HSE06 predicts that Ir at the In position in bixbyite In2O3 (In sublattice position coordinated by 6 O atoms, mean separation 2.18 Å, total spin magnetization 2 μB (charge state +2), 1 μB (charge state +1)) has a transition level ε(+/2+) measured from the VBM of 1.16 eV and a transition level ε(+/2+) measured down from the CBM of 1.44 eV.
HISS predicts that C at the Si position adjacent to Al at the Si position in β-Si3N4 (P6_3/m) (N↑ − N↓ equivalent to 1 μB at q = 0 and 0 μB at q = -1, higher-lying local minimum at q = -1) (remark: this method missed its lab check) has a transition level ε(-/0) measured from the VBM of 2.22 eV and a transition level ε(-/0) measured down from the CBM of 4.41 eV.
DD-r2SCAN gives Be on Ga's site next to a vacancy of Ga in wurtzite GaN (P63mc) (net spin 1 μB at charge +1 and 0 μB at charge 0, in a metastable form at charge 0) (remark: the same atoms are lower as another defect) a transition level ε(0/+) measured from the VBM of 2.01 eV and a transition level ε(0/+) measured down from the CBM of 1.68 eV.
HISS gives interstitial C adjacent to P at the C position in 4H-SiC (at the h site of C, total magnetic moment 0 μ_B for q = +3 and 1 μ_B for q = +2, metastable configuration for q = +2) (remark: it has rearranged away from the named sites; the pair isn't bound at some charges; this method missed its lab check) a transition level ε(2+/3+) measured from the VBM of 2.04 eV and a transition level ε(2+/3+) measured down from the CBM of 1.64 eV.
r2SCAN gives an O interstitial defect adjacent to substitutional S in Si (net magnetization 0 μB (q = +2), 1 μB (q = +1)) (remark: this method missed its lab check) a transition level ε(+/2+) measured from the VBM of 0.19 eV and a transition level ε(+/2+) measured down from the CBM of 0.58 eV.
DD-r2SCAN gives Au at the Hf position in ordered Hf0.5Zr0.5O2 (Pc) (N↑ − N↓ equivalent to 1 μB at q = -4 and 0 μB at q = -5, higher-lying local minimum at q = -4) (remark: one charge is never the lowest (negative U); it has rearranged away from the named sites; an unsure charge correction) a transition level ε(5-/4-) measured from the VBM of 4.03 eV and a transition level ε(5-/4-) measured down from the CBM of 2.30 eV.
DD-RSH-CAM predicts that Au at the Li position in trigonal LiNbO3 (remark: spin-orbit coupling matters here, and is left out; less sure for a partly filled d or f shell) has a transition level ε(2+/4+) measured from the VBM of 2.40 eV, a transition level ε(2+/4+) measured down from the CBM of 3.79 eV, a transition level ε(0/2+) measured from the VBM of 2.96 eV and a transition level ε(0/2+) measured down from the CBM of 3.23 eV.
DD-RSH-CAM predicts that Nb at the Mg position in ordered Mg0.5Zn0.5O (Pmc2_1) (atomically ordered alloy) (remark: less sure for a partly filled d or f shell; the host's gap may be too wide) has a transition level ε(2+/3+) measured from the VBM of 3.62 eV, a transition level ε(2+/3+) measured down from the CBM of 2.11 eV, a transition level ε(+/2+) measured from the VBM of 4.33 eV and a transition level ε(+/2+) measured down from the CBM of 1.40 eV.
r2SCAN+rVV10 with HSE06 band edges predicts that W at the Pb position in B1 PbSe (remark: spin-orbit coupling matters here, and is left out; less sure for a partly filled d or f shell; a charge may not be stable; this method missed its lab check) has a transition level ε(3+/4+) measured from the VBM of 0.26 eV, a transition level ε(3+/4+) measured down from the CBM of 0.46 eV, a transition level ε(2+/3+) measured from the VBM of 0.26 eV, a transition level ε(2+/3+) measured down from the CBM of 0.46 eV, a transition level ε(+/2+) measured from the VBM of 0.40 eV and a transition level ε(+/2+) measured down from the CBM of 0.32 eV.
HSE06 predicts that a F interstitial defect adjacent to C at the Si position in quartz (SiO2) (P3_221) (net magnetization 1 μB (q = -2), 0 μB (q = -3)) (remark: it has rearranged away from the named sites; the pair isn't bound at some charges; an unsure charge correction) has a transition level ε(3-/2-) measured from the VBM of 7.10 eV and a transition level ε(3-/2-) measured down from the CBM of 0.72 eV.
r2SCAN gives Ni at the Hf position in HfSiO4 (I4_1/amd) (net magnetization 3 μB (q = +1), 2 μB (q = 0)) (remark: the spin is unsure; this method missed its lab check) a transition level ε(0/+) measured from the VBM of 0.61 eV and a transition level ε(0/+) measured down from the CBM of 5.38 eV.
G0W0@r2SCAN + r2SCAN relaxation energies predicts that interstitial Pt in rutile MgF2 (P42/mnm) (remark: a lower state may be missing; spin-orbit coupling matters here, and is left out; less sure for a partly filled d or f shell; the host's gap may be too narrow; a doubtful quasiparticle; not converged with the cell's size; not checked against measurements) has a transition level ε(2-/0) measured from the VBM of 9.34 eV.